Computed values

formula, symmetry, system, theory, remark, result
gaseous Mo(NtBu)2(OH), -, name: bis(tert-butylimido)(hydroxo)molybdenum, G0W0@ωB97X-D3(BJ)//ωB97X-D3(BJ), not checked against measurements, "ionisation energy of occupied level 1, counted from the highest, degenerate levels grouped 7.7 eV; ionisation energy of occupied level 2, counted from the highest, degenerate levels grouped 8.7 eV; ionisation energy of occupied level 3, counted from the highest, degenerate levels grouped 9.2 eV; ionisation energy of occupied level 4, counted from the highest, degenerate levels grouped 9.6 eV; ionisation energy of occupied level 5, counted from the highest, degenerate levels grouped 10.1 eV; ionisation energy of occupied level 6, counted from the highest, degenerate levels grouped 10.3 eV"
transition state of the gas-phase protolysis SiH(N(CH3)2)3 + N2H4 → Si(N(CH3)2)3(NHNH2) + H2, -, singlet path, ωB97X-D3(BJ), -, bond-breaking Si···H distance 1.95 Å; MBO of the breaking Si–H bond 0.45; bond-breaking H···N distance 1.19 Å; MBO of the breaking H–N bond 0.51; forming Si–N bond length 1.90 Å; forming-bond Si-N Mayer BO 0.80
Ge, "Fd-3m, cubic", "decohesion between adjacent (111) planes, cut between atomic planes 2.46 Å apart, reconstructed in a cell of 4.02 × 6.96 Å", PBEsol on rescaled r2SCAN geometries, not checked against measurements, "Griffith work of fracture after relaxation (both fracture surfaces together, lowest-energy structure identified by r2SCAN) 2.06 J/m^2"
α-cristobalite SiO2(101) surface with 4.9 single silanol groups per nm², -, "band of the bend of OH bonded to In and Si (one mode per cell) at the reacting site before the step In-O-H* + HfCl4 → In-O-HfCl3* + HCl (earlier: InMe3 binds at O-H and loses Me as CH4, then H2O replaces the grafted group's Me with OH, releasing CH4 (twice)), 1.6 nm² cell", r2SCAN+rVV10, such values missed their lab check in r2SCAN+rVV10, harmonic normal-mode frequency 1111 1/cm
amorphous In-Ga oxide (In:Ga = 1:2), -, "O atom (bonded to 2 In and 2 Ga at 1.86 to 2.47 Å), defect-free, quenched sample 5", HSE06 on r2SCAN geometries, such values missed their lab check; a learned potential made the glass, ¹⁷O quadrupole coupling C_Q (eQV_zz/h) 3.77 MHz
Cu(100) (clean surface), -, "surface Cu atom (bonded to 8 Cu, and to F of the adsorbate; 0.1 Å above the adsorbate-free surface's top heavy atom; one of 2 alike) beside adsorbed atomic F, coverage 0.99 per nm²", r2SCAN on r2SCAN+rVV10 geometries, -, Bader charge on Cu in the ground state 0.25 e; atoms-in-molecules (AIM) charge on Cu with the core vacancy present and its charge counted 0.73 e
a shorted capacitor of tetragonal (P4mm) PbZr0.5Ti0.5O3 (001) between V(001) electrodes, -, "16 cation planes thick, ending in (Zr,Ti)O2 below and PbO above, ordered alloy, bcc V strained to fit the film, single domain, polarized toward the top interface", r2SCAN+rVV10, "not checked against measurements; the electrode is strained by up to 5.3%; a band edge is near the Fermi level in r2SCAN+rVV10, so carriers may spill into the film", P⊥(mid-film)/P⊥(bulk) 105 %
OH-terminated amorphous Ta2O5 (4.7 OH/nm²), -, "reaction O-H* + O-Zr(C5H5)(NMe2)2* → (O)2Zr(C5H5)(NMe2)* + HNMe2 (later ligand exchange; following O-H* + ZrCp(NMe2)3 → O-Zr(C5H5)(NMe2)2* + HNMe2; the grafted Zr is bonded to one O of the surface; one surface proton has also moved), 1.27 nm² cell", r2SCAN+rVV10, one patch of a glass that a learned potential made; the saddle covers only a later part of the step; the saddle may be that of another motion; the starting surface has a lower form, transition-state Bader charge of the reacting O atom -1.25 e; transition-state Bader charge of the reacting H atom 0.45 e; transition-state Bader charge of the reacting Zr atom 2.37 e; transition-state Bader charge of the reacting N atom -1.15 e
amorphous In-Zn-O with In:Zn = 5:1, -, "O atom (bonded to 3 In; 3.37 Å from the defect) at interstitial H (charge +1; as a hydroxyl; nearest metals In at 2.6 Å, In at 2.7 Å, In at 2.8 Å, In at 2.9 Å and In at 3.1 Å)", DFT (r2SCAN), "not checked against measurements; a learned potential made the glass; without the cell's charged background, about 0.2 eV higher per unit of positive charge; with the core hole its sign may differ", "ΔEB(O 1s, initial state) with respect to the pristine-film O average -0.33 eV; initial-state ΔBE(O 1s) vs. the same atom without the defect 0.01 eV"
4H-SiC, -, "Au(Si) center, 4H polytype, charge +1, spin 1, on the hexagonal site of Si, about Cs symmetry, nucleus: C with 4 Si at 1.88 to 1.89 Å, 6.38 Å from the atom with the most spin, mean of 3 alike", r2SCAN on HSE06 geometries, the ground state is unsure, Voronoi atomic spin population ρ 0.037 electrons
β-Si3N4, "P63/m, hexagonal", "Al(Si)-Si(N) pair, on the N site with 3 Si neighbours at a mean 1.73 Å, net spin 1 μB at charge +3 and 0 μB at charge +2, in a metastable form at charge +2", HISS, one charge is never the lowest (negative U); such values missed their lab check, full width at half maximum of the emission band at 0 K for electron capture at charge +3 0.70 eV
clean Si(111)-2×2 with adatoms, -, "reaction GeH3C4H9(g) → GeH2C4H9* + H* (dissociative adsorption; GeH2C4H9 goes to the Si adatom and H to the Si rest atom) at an adatom and the nearest rest atom (bare Si and bare Si), 1.54 nm² cell", r2SCAN+rVV10, -, "TS distance between the Ge and Si atoms that become bonded 2.95 Å; TS distance between the H and Si atoms that become bonded 1.91 Å; R(Ge-H) in the transition-state geometry, bond broken 1.73 Å; lower bound on the imaginary vibrational wavenumber of the transition state 703 1/cm"
HfO2, Pca21, "Sc on Hf's site next to Ta on Hf's site, charge -1, spin 1/2, about C1 symmetry, nucleus: O with 1 Ta at 2.13 Å and 3 Hf at 2.13 to 2.24 Å, 2.13 Å from the atom with the most spin", hybrid DFT (HSE06), the electron may be partly the host's own, ¹⁷O principal hyperfine coupling constant (smallest in magnitude) 4.35 MHz; ¹⁷O principal hyperfine coupling constant (middle by magnitude) 5.32 MHz; ¹⁷O A-tensor eigenvalue of largest magnitude -6.02 MHz; core-polarization contribution to the ¹⁷O isotropic hyperfine coupling constant 1.42 MHz
In_Hf point defect close to the interface of amorphous HfO2 on amorphous InGa3Zn2O8, -, "0.6 Å into the amorphous HfO2 from interface 2, at a site bonded to 6 O, Fermi level at the VBM of amorphous InGa3Zn2O8, against tetragonal In and hcp Hf", DFT (r2SCAN), one site in one model; not checked against measurements, ΔHf (q = 0) 7.22 eV; ΔHf (q = -1) 7.49 eV
AlV2C, "P63/mmc, hexagonal", "MAX-phase structure, in tension along [2-1-10], other stresses relaxed", RPBE, the same calculation in r2SCAN missed its lab check; in r2SCAN an instability sets in before the peak, tensile σ_ideal (first true-stress peak) 30.8 GPa
amorphous InGaZnO_x (In/Ga/Zn molar ratio 3/2/1), -, "O atom (neighbours Ga at 1.86 Å (which has 4 O), In at 2.11 Å (5 O), In at 2.20 Å (6 O)), defect-free, quenched sample 5, 1 eV broadening, energy scale calibrated to ZnO's measured peak", r2SCAN with a full core hole, not checked against measurements; a learned potential made the glass, absolute height of the 1st of 4 peaks in the oxygen K-edge absorption spectrum 1.16 Mb; oxygen K-edge photoabsorption cross section at peak 2 of 4 0.90 Mb; absolute height of the 3rd of 4 oxygen K-edge absorption peaks 0.42 Mb; O K-edge absorption cross section at the 4th of 4 peaks 0.37 Mb
polar orthorhombic (Pca21) HfO2 with Sc on 6.25% of the cation sites and compensating vacancies on 1.56% of the O sites, -, "clamped to the polar phase's (111) plane at -2% biaxial strain, in its own lowest orientation, one quasi-random Hf30Sc2O63 cell", r2SCAN+rVV10, not checked against measurements, shortest pseudocubic lattice parameter 4.989 Å; intermediate axis length of the pseudocubic unit cell 5.023 Å; longest pseudocubic lattice parameter 5.176 Å
amorphous In-Zn oxide (In:Zn = 2:1), -, "Zn atom (neighbours O at 1.99, 2.00 and 2.02 Å; H at 1.67 Å; nearest metal Zn at 3.02 Å; 1.67 Å from the defect) at interstitial H (charge -1; as H on metal; nearest metals Zn at 1.7 Å, In at 2.0 Å, Zn at 2.5 Å, In at 3.1 Å and In at 3.3 Å)", r2SCAN ΔSCF, "not checked against measurements; a learned potential made the glass; usually not the lowest form at this charge; includes a lasting rearrangement of the glass; without the cell's charged background, about 0.2 eV higher per unit of positive charge", ΔEB(Zn 2p) with respect to the pristine-film Zn average 0.02 eV
IrSi, "Pnma, orthorhombic", "suspended (001)-oriented film, 1.88 nm in thickness,, 24 atomic layers, both faces Si-terminated and cut 0.89 Å above the next Ir layer, 300 K, current along [010]", DFT (r2SCAN), not checked against measurements, ballistic conductance per unit width at E − EF = -0.2 eV 14.1 G₀/nm; ballistic conductance per unit width at E − EF = -0.1 eV 14.2 G₀/nm; ballistic conductance per unit width at E − EF = +0.1 eV 15.4 G₀/nm; ballistic conductance per unit width at E − EF = +0.2 eV 15.7 G₀/nm
amorphous InGaZnO_x (In/Ga/Zn molar ratio 1/2/1), -, "O atom (bonded to 2 In, 1 Ga and 1 Zn at 1.89 to 2.32 Å), defect-free, quenched sample 7", HSE06 on r2SCAN geometries, such values missed their lab check; a learned potential made the glass, ¹⁷O quadrupole coupling C_Q (eQV_zz/h) 2.88 MHz
substitutional Zn on Sc sites at the Σ5 (310)[001] STGB in L1₂ Al3Sc, -, 0.95 solute atoms per nm², PBEsol + Landauer transport, the same calculation in r2SCAN missed its lab check on pure metals' clean boundaries; may not be converged, "RA_doped − RA_clean -0.040 fΩ m²; resistance-area product 1.72 fΩ m²; ⟨R⟩, average electron reflection probability 50.0 %; Landauer G/A 0.2908 ×10¹⁵ S/m²"
WOF4* → WOF3* + F* step on Si-terminated t-WSi2(112) at a N(CH3)2 precoverage of 3.2 nm⁻², -, 1.24 nm² cell, harmonic transition-state theory on r2SCAN+rVV10//rev-vdW-DF2, "the same calculation in rev-vdW-DF2 missed its lab check on clean surfaces' barriers; DFT didn't follow the whole path; may be too fast, as any rise to the separated fragments isn't counted", log10(kf/s⁻¹) at 200 °C 5.0; log10(kf/s⁻¹) at 300 °C 6.2; log10(kf/s⁻¹) at 400 °C 7.0
amorphous InGaZnO_x (In/Ga/Zn molar ratio 5/1/6), -, "Zn atom (bonded to 4 O; 3.13 Å from the defect) at interstitial H (charge +1; as a hydroxyl; nearest metals Zn at 2.4 Å, In at 2.5 Å, In at 2.6 Å, In at 2.7 Å and In at 3.0 Å)", DFT (r2SCAN), "not checked against measurements; a learned potential made the glass; the structure isn't a minimum in HSE06; without the cell's charged background, about 0.2 eV higher per unit of positive charge; with the core hole its sign may differ", "ΔEB(Zn 1s, initial state) with respect to the pristine-film Zn average 0.35 eV; initial-state ΔBE(Zn 1s) vs. the same atom without the defect 0.12 eV"
substitutional boron on the silicon site in the vicinity of the polar-face 4H-SiC/SiO2 interface, -, "3.7 Å into the 4H-SiC from interface 1, the Si face, (0001), of 4H-SiC against SiO2", DFT (r2SCAN), one site in one model; shallow levels aren't counted, favored charge state with the Fermi energy at the 4H-SiC VBM 0.00 e; stable charge state at the CBM of 4H-SiC -1 e
interstitial H in the Al2O3/Si(001) interface region, -, "0.5 Å into the amorphous Al2O3 from interface 1, the upper (001) face of Si against Al2O3, bonded to 1 O at charge +1, bonded to 1 Al at charge -1", HISS, one site in one model; shallow levels aren't counted; its depth differs with its charge, most stable defect charge state with the Fermi energy at the top of the silicon valence band 1 e; stable charge state at the Si CBM -1 e
wurtzite BeO, "P63mc, hexagonal", "Ga(Be) center, charge -1, no free-carrier scattering, 1e20 defects/cm³, averaged over directions", r2SCAN + T-matrix and Boltzmann transport, this method missed its lab check on dopants that give free carriers; the defect's scattering is probably a little low, κ_lat at room temperature with the defect modeled as a pure force-constant perturbation 127 W/m-K
CHCHO on the (100) surface of rhodium, -, -, rev-vdW-DF2, -, shortest adsorbate-to-substrate C–Rh bond distance 2.00 Å; shortest adsorbate-to-substrate O–Rh bond distance 2.09 Å; intramolecular C–H bond length of the adsorbed species 1.10 Å; d(C–C) in the adsorbate 1.41 Å; intramolecular C–O bond length of the adsorbed species 1.34 Å
GaN, -, "B(i) center, charge +3", HSE06 (partly with r2SCAN force constants) + T-matrix, "not checked against measurements; the defect's scattering is probably a little low; a charged defect's resonance can depend on the cell's size; from a small supercell, whose images affect the defect strongly", "lowest-lying phonon scattering resonance frequency, phase-shift derived, sharp or broad 2.2 THz"
YAG (Al5Y3O12), "Ia-3d, cubic", Pb(Y) center, r2SCAN with HSE06 band edges + a polaron self-interaction correction, "spin-orbit coupling matters here, and is left out; may be too deep; a charge may not be stable; the host's gap may be too narrow; this method missed its lab check", acceptor ionization energy (0/−) 2.87 eV; (0/−) level's depth below the conduction band minimum 3.39 eV
Ti(NH2)Cp2 adsorbed on N/Ti-terminated TiN(100), -, -, rev-vdW-DF2, this method missed its lab check, "formation energy referenced to solid Ti and gas-phase CH4, NH3 and H2 7.99 eV"
"P42/nmc tetragonal ZrO2, Sr on 6.25% of cation sites, compensating O vacancies on 3.12% of O sites", -, "clamped to the polar phase's (111) plane at +2% biaxial strain, in its own lowest orientation, one quasi-random Zr30Sr2O62 cell", r2SCAN+rVV10, this method missed its lab check, E_rel (reference: monoclinic film) -28.0 meV per formula unit
Ru, "P63/mmc, hexagonal", "ordered Ga-for-Ru substitution (1 per 16 Ru sites), neutral Ru15Ga cell of symmetry P-6m2, in tension along [0001], other stresses relaxed", DFT (PBEsol), -, tensile Cauchy stress σ at a strain of 1% 4.95 GPa; tensile Cauchy stress σ at a strain of 2.5% 11.8 GPa; tensile Cauchy stress σ at a strain of 5% 21.7 GPa; tensile Cauchy stress σ at a strain of 7.5% 29.6 GPa; tensile Cauchy stress σ at a strain of 10% 33.8 GPa; tensile Cauchy stress σ at a strain of 12.5% 34.5 GPa